When NH3OF4 (R3m) is calculated with BSE on r2SCAN, the linear dichroism of the O K edge is 14.171 Mb and the depth of the O K edge's first peak under the conduction band by the Bethe-Salpeter equation is 7.9 eV. We ran HSE06 on CaBiO2Cl (P21/m) (remark: without LO-TO splitting) and found that its top optical phonon is 602 cm⁻¹. We ran DD-RSH-CAM with spin-orbit coupling on SrBiO2Br (Cmcm) and found that its computed excess of the least direct gap over the band gap by DD-RSH-CAM is 0.15 eV. When ordered Mg0.5Zn0.5TiO3 (R3) is calculated with r2SCAN, the energy of formation is -2.92 eV per atom.